When MoVSe₄ (P6̄m2, no. 187) is calculated with LDA, the D(E) averaged from about 0.2 eV below to about 0.2 eV above EF is 0.512 states/eV per atom, the DOS spin polarization near EF is -9.69 % and the largest on-site spin moment is 0.311 Bohr magnetons.
We ran r²SCAN on Mo2CrMn3 (R-3m) (+1% biaxial strain in the (0001) plane) and found that its D(E) averaged from about 0.2 eV below to about 0.2 eV above EF is 1.352 states/eV per atom, its E_strain is 3.289 meV per atom and its average in-plane normal stress (+ tensile, − compressive) is 4.240 GPa.
We ran r²SCAN on CrCo₃ (Pm3̄m, no. 221) and found that its D(E) averaged from about 0.2 eV below to about 0.2 eV above EF is 1.359 states/eV per atom and its average band velocity magnitude at EF is 2.178 10⁵ m/s.
When 1T-PtTe₂ (+1% uniaxial strain along [11-20], other dimensions held) is calculated with PBEsol, the D(E) averaged from about 0.2 eV below to about 0.2 eV above EF is 0.414 states/eV per atom, the average band velocity magnitude at EF is 5.760 10⁵ m/s, the E_strain is 1.235 meV per atom and the longitudinal stress in uniaxial tension (+) or compression (−) is 1.623 GPa.
We ran vdW-DF3-opt1 on TiIrPtAu (Pmmm, no. 47) and found that its D(E) averaged from about 0.2 eV below to about 0.2 eV above EF is 0.403 states/eV per atom and its average band velocity magnitude at EF is 2.830 10⁵ m/s.
We ran HISS+SOC on W₂Cu (P3̄m1, no. 164) and found that its D(E) averaged from about 0.2 eV below to about 0.2 eV above EF is 0.565 states/eV per atom and its average band velocity magnitude at EF is 4.712 10⁵ m/s.
We ran PBEsol on Ca₂HgPb (Fm3̄m, no. 225) (on the lattice of Ca2HgGe) and found that its D(E) averaged from about 0.2 eV below to about 0.2 eV above EF is 0.244 states/eV per atom and its average band velocity magnitude at EF is 5.206 10⁵ m/s.
We ran r2SCAN+SOC on InAu₂Sb (Pm, no. 6) (+1.5% uniaxial strain along [010], other dimensions held) and found that its D(E) averaged from about 0.2 eV below to about 0.2 eV above EF is 0.390 states/eV per atom, its average band velocity magnitude at EF is 9.030 10⁵ m/s, its E_strain is 1.625 meV per atom and its longitudinal stress in uniaxial tension (+) or compression (−) is 1.465 GPa.
When W₅Mo₄ (I4/mmm, no. 139) (at 5 GPa) is calculated with HSE06, the D(E) averaged from about 0.2 eV below to about 0.2 eV above EF is 0.365 states/eV per atom.
We ran r²SCAN on CoCuAl (I4mm, no. 107) (-3.6% uniaxial strain along [110], other dimensions held) and found that its D(E) averaged from about 0.2 eV below to about 0.2 eV above EF is 0.431 states/eV per atom, its average band velocity magnitude at EF is 4.364 10⁵ m/s, its Drude ħω_p (rms average over x, y and z) is 4.685 eV, its directionally averaged resistivity–mean free path product is 11.22 10⁻¹⁶ Ω m², its E_strain is 16.57 meV per atom and its longitudinal stress in uniaxial tension (+) or compression (−) is -13.25 GPa.
When Ta₂Se (P4/nmm, no. 129) (-2.4% uniaxial strain along [110], other dimensions held) is calculated with r2SCAN+rVV10, the D(E) averaged from about 0.2 eV below to about 0.2 eV above EF is 0.601 states/eV per atom.
We ran PBEsol on TiNbCSi (Pmm2) and found that its D(E) averaged from about 0.2 eV below to about 0.2 eV above EF is 0.621 states/eV per atom, its VRH shear modulus G is 61.47 GPa, its VRH Young's modulus is 165.0 GPa, its νH is 0.342, its polycrystalline P-wave velocity is 6.835 km s⁻¹ and its transverse acoustic velocity vT in polycrystalline form is 3.346 km s⁻¹.
When CoZn (Pm3̄m, no. 221) is calculated with WC, the D(E) averaged from about 0.2 eV below to about 0.2 eV above EF is 1.477 states/eV per atom, the average band velocity magnitude at EF is 2.076 10⁵ m/s and the DOS spin polarization near EF is -80.41 %.
When GeTe (Cmc21) (on the lattice of SiTe) is calculated with rev-vdW-DF2, the D(E) averaged from about 0.2 eV below to about 0.2 eV above EF is 0.192 states/eV per atom and the average band velocity magnitude at EF is 3.232 10⁵ m/s.
We ran optB88-vdW on HfRu₂Ge (Fm3̄m, no. 225) and found that its D(E) averaged from about 0.2 eV below to about 0.2 eV above EF is 0.108 states/eV per atom.
We ran HSE06 on δ′-NbN (+0.8% uniaxial strain along [0001]) and found that its D(E) averaged from about 0.2 eV below to about 0.2 eV above EF is 0.126 states/eV per atom, its E_strain is 1.280 meV per atom and its longitudinal stress in uniaxial tension (+) or compression (−) is 5.045 GPa.
When TaReS₃Te (P3m1, no. 156) is calculated with HSE06+D3(BJ), the D(E) averaged from about 0.2 eV below to about 0.2 eV above EF is 0.329 states/eV per atom, the DOS spin polarization near EF is -40.69 %, the VRH shear modulus G is 25.86 GPa, the VRH Young's modulus is 68.91 GPa, the C11 is 136.6 GPa and the C12 is 95.01 GPa.
When CaMgSi₂Al (I4̄m2, no. 119) (on the lattice of CaMgGa2Al) is calculated with PBEsol, the D(E) averaged from about 0.2 eV below to about 0.2 eV above EF is 0.362 states/eV per atom, the Drude ħω_p (rms average over x, y and z) is 4.978 eV, the free-carrier plasma energy in the ab plane is 3.780 eV, the c-axis unscreened plasma energy is 6.765 eV, the directionally averaged resistivity–mean free path product is 15.24 10⁻¹⁶ Ω m² and the basal-plane resistivity scaling figure of merit (ρ0λ) is 24.70 10⁻¹⁶ Ω m².
When Ti₂RuAl₅ (Cmmm, no. 65) is calculated with MS2, the D(E) averaged from about 0.2 eV below to about 0.2 eV above EF is 0.626 states/eV per atom.
We ran HSE06 on AuCu₂In (P4/mmm, no. 123) (on the lattice of AuAg2In) and found that its D(E) averaged from about 0.2 eV below to about 0.2 eV above EF is 0.251 states/eV per atom and its average band velocity magnitude at EF is 13.77 10⁵ m/s.
When AlZr (P4/nmm, no. 129) is calculated with HSE06, the D(E) averaged from about 0.2 eV below to about 0.2 eV above EF is 0.663 states/eV per atom and the average band velocity magnitude at EF is 4.956 10⁵ m/s.
We ran r2SCAN+rVV10 on L12 ZnPt3 (Pm-3m) (remark: doubtful) and found that its D(E) averaged from about 0.2 eV below to about 0.2 eV above EF is 0.886 states/eV per atom and its average band velocity magnitude at EF is 4.194 10⁵ m/s.
When Heusler MnCo₂Sb (Fm3̄m, no. 225) is calculated with PBEsol, the D(E) averaged from about 0.2 eV below to about 0.2 eV above EF is 0.721 states/eV per atom, the average band velocity magnitude at EF is 2.735 10⁵ m/s, the DOS spin polarization near EF is -39.82 % and the largest on-site spin moment is 3.442 Bohr magnetons.
When Ir₂Ni (P3̄m1, no. 164) (+2% uniaxial strain along [11-20], other dimensions held) is calculated with HISS, the D(E) averaged from about 0.2 eV below to about 0.2 eV above EF is 0.435 states/eV per atom, the DOS spin polarization near EF is 15.21 %, the largest on-site spin moment is 1.390 Bohr magnetons, the E_strain is 10.05 meV per atom and the longitudinal stress in uniaxial tension (+) or compression (−) is 11.45 GPa.
We ran LAK on Co₂HfSi₂ (I4/mmm, no. 139) (+2% biaxial strain in the (110) plane, other dimensions held) and found that its D(E) averaged from about 0.2 eV below to about 0.2 eV above EF is 0.403 states/eV per atom.
When Mo₂CuRh (P4/mmm, no. 123) is calculated with LDA, the D(E) averaged from about 0.2 eV below to about 0.2 eV above EF is 1.021 states/eV per atom and the average band velocity magnitude at EF is 3.538 10⁵ m/s.
We ran SCAN+rVV10 on LaCoAs (I41md) (on the lattice of LaRhAs) and found that its D(E) averaged from about 0.2 eV below to about 0.2 eV above EF is 0.069 states/eV per atom, its DOS spin polarization near EF is 18.84 % and its largest on-site spin moment is 1.529 Bohr magnetons.
We ran OFR2 on MgZrRu4 (F-43m) (+3% biaxial strain in the (001) plane, other dimensions held) and found that its D(E) averaged from about 0.2 eV below to about 0.2 eV above EF is 1.238 states/eV per atom, its E_strain is 35.37 meV per atom and its average in-plane normal stress (+ tensile, − compressive) is 11.42 GPa.
When MnFe₂Pt (R3̄m, no. 166) is calculated with PBEsol (remark: not the ground state), the D(E) averaged from about 0.2 eV below to about 0.2 eV above EF is 1.123 states/eV per atom, the average band velocity magnitude at EF is 2.598 10⁵ m/s, the DOS spin polarization near EF is 9.13 %, the VRH shear modulus G is 71.38 GPa, the VRH Young's modulus is 189.0 GPa and the C11 is 334.9 GPa.
We ran PBEsol on LaCo2Ga2B (P4/mmm) (+3.38% shear strain between [100] and [001]) and found that its D(E) averaged from about 0.2 eV below to about 0.2 eV above EF is 0.564 states/eV per atom, its DOS spin polarization near EF is 24.90 %, its largest on-site spin moment is 0.646 Bohr magnetons, its E_strain is 4.773 meV per atom and its shear stress τ is 3.078 GPa.
We ran PBEsol on Zr₄AgZn₃ (P4/mmm, no. 123) and found that its D(E) averaged from about 0.2 eV below to about 0.2 eV above EF is 0.556 states/eV per atom, its VRH shear modulus G is 36.56 GPa, its VRH Young's modulus is 99.42 GPa, its C11 is 140.8 GPa, its C12 is 101.4 GPa and its C13 is 110.5 GPa.
When AgSiF₆ (P1̄, no. 2) is calculated with r²SCAN, the D(E) averaged from about 0.2 eV below to about 0.2 eV above EF is 0.681 states/eV per atom.